According to DFT-HSE06, Hf2N2S (I4/mmm, No. 139) (remark: without LO-TO splitting) has a highest optical phonon frequency at Γ of 667 1/cm. According to DFT-PBEsol, CdZn3GeO6 (R3m) (on the lattice of CdZn3SnO6) has a lowest optical phonon frequency at Γ (imaginary shown as negative) of 45.20 1/cm.